Compound, Space group, System, measured, Functional, Remark, Result
MgTaNbO6, P-421m, "(1 0 0) surface plane, 4.7 Å film", -, r2SCAN, -, mean nearest-neighbor separation 1.871 angstrom; z_max − z_min of the slab's atomic positions 4.392 angstrom; shortest interatomic distance 1.789 angstrom
Na3LiTa4O12, R32, -, -, SevenNet-0 (machine-learned potential), -, mean atomic volume 11.9 Å³/atom
NaTiAsCl, R3m, -, -, LDA, -, calculated band-gap energy 0.00 eV
SmScIr4, F-43m, "substitutional Fe impurity at the Ir site, 25% Fe", -, PBEsol, "doubtful: the average over energy may be far from the value at the Fermi level itself, and can even change the other way", average DOS within approximately ±0.4 eV of the Fermi level 1.758 states/eV per atom; DOS spin polarization near EF 52.02 %
ordered NbAs1.5P0.5, -, "(010) thin film, about 8 Å thick (on the ordered crystal's own axes), with Sb for the outermost As", -, PBEsol, -, mean nearest-neighbor separation 2.552 angstrom; distance between the outermost atomic planes 8.010 angstrom
Sn2GeSi3N8, Pm, "neutral missing N atom (site 2 of 8), 28-atom cell", -, PBE, -, maximum host-atom displacement Δr_max 0.218 angstrom
HfO2, P42/nmc, "(100) surface, 5.3 Å film", HfO2 (phase not stated): electron affinity = 2.5 eV, HSE06@PBE, -, CBM depth below vacuum 1.63 eV
zinc-blende HgTe, -, "(1 1 0) surface plane, 14.1 Å film", HgTe (F-43m): ionisation energy = 5.5 eV (photoelectric threshold), HSE06, -, IP 5.35 eV